First-principles data

Task: estimate the LDA result for SrAgBi (space group P63mc).
Answer: lowest optical phonon at the zone centre (negative if imaginary) 56.93 cm⁻¹